Calculated properties

According to r2SCAN+rVV10, the reaction Cl* + H* → HCl(g) (recombinative desorption) at two bonded surface atoms (In-Cl and As-H) on otherwise clean (110)-oriented InAs surface (surface supercell of 1.57 nm²) has a Bader charge of the reacting As atom at the transition state of -0.71 e, a Bader charge of the reacting In atom at the transition state of 0.91 e, a Bader charge of the reacting H atom at the transition state of 0.18 e and a Bader charge of the reacting Cl atom at the transition state of -0.53 e.